Computed values

monoclinic zirconium(IV) oxide, pair made of the Zr vacancy and Zr-site Sn (VZr–SnZr), lowest-energy state along the hop path; r2SCAN (remark: a rival form or path lies close; not checked against measurements); lowest principal value of the defect elastic dipole, q = -4, Fermi energy at the valence-band maximum (expansion positive) 2.8 eV; middle principal elastic dipole moment at charge -4, Fermi level at VBM (sign convention: positive expands the crystal) 5.7 eV; highest elastic dipole principal value for the defect with charge -4, Fermi level at the top of the valence band (expansion positive) 21.1 eV
polar orthorhombic (Pca21) ZrO2 with Sc on 12.5% of the cation sites and compensating vacancies on 3.12% of the O sites, stress-free, one quasi-random Zr28Sc4O62 cell; LDA (remark: not checked against measurements; the polar phase is strongly distorted); lattice constant a 5.148 Å; lattice parameter b 5.025 Å; lattice parameter c 5.049 Å
low-density amorphous structure of InGaZnO4 at 4.75 grams per cubic centimetre, O atom (bonded to 2 In and 1 Zn; to 2 In, 1 Ga and 1 Zn without the defect; 2.52 Å from the defect) at an O vacancy (charge +2; the missing O was bonded to 2 In and 2 Zn; nearest metals Zn at 1.9 Å, Zn at 2.3 Å, In at 2.3 Å, In at 3.0 Å and Zn at 3.3 Å); HSE06 on r2SCAN geometries (remark: such values missed their lab check; a learned potential made the glass; the structure isn't a minimum in HSE06; includes a lasting rearrangement of the glass); C_Q(¹⁷O) 6.52 MHz
amorphous InGaZnO_x (In/Ga/Zn molar ratio 4/1/1), O atom (bonded to 4 In at 2.11 to 2.32 Å), defect-free, melt-quenched sample 1; HSE06 on r2SCAN geometries (remark: such values missed their lab check; a learned potential made the glass); C_Q(¹⁷O) 2.71 MHz
the gas-phase dissociation MoF3(NH2) → MoF3 + NH2; B2GP-PLYP-D3(BJ)//ωB97X-D3(BJ) (remark: not checked against measurements); BDE(0 K) 2.92 eV
amorphous In-Ga oxide (In:Ga = 3:1), O atom (bonded to 4 In; 2.70 Å from the defect) at an O vacancy holding two H (charge +2; as one H on metal and a hydroxyl; the missing O was bonded to 1 In and 2 Ga; nearest metals In at 1.8 Å, Ga at 1.8 Å, Ga at 2.7 Å, Ga at 2.9 Å and Ga at 3.5 Å); LAK on r2SCAN geometries (remark: such values missed their lab check; a learned potential made the glass); C_Q(¹⁷O) 1.46 MHz
the gas-phase ion-pair formation e⁻ + SbO → Sb⁺ + O⁻ + e⁻; CCSD(T)//ωB97X-D3(BJ) (remark: not checked against measurements; an atom's spin-orbit lowering may be too small); minimum energy thermochemically required for the reaction at 0 K 11.46 eV
the reaction AlI* + H* → Al* + HI* on Al/Sc-terminated Al3Sc(111); rev-vdW-DF2 (remark: this method puts whole depositions too far uphill); ΔE of reaction with adsorbates at infinite separation 1.57 eV